First-principles data

Calculations on K<sub>2</sub>TaNbO<sub>6</sub> [P4mm] (+1% equibiaxial strain in (001)) with vdW-DF-C09 (remark: doubtful) yield a harmonic average of the effective mass of holes over crystal directions of 1.417 m_e.